Computed values

MgZr4Ag (P4/mmm) by r2SCAN meta-GGA => volume 22.3 Å3/atom
SrMoF6 (R-3) by HSE06 hybrid DFT => wavenumber of the lowest-lying optical phonon at the Brillouin zone centre (negative if imaginary) 23.85 cm-1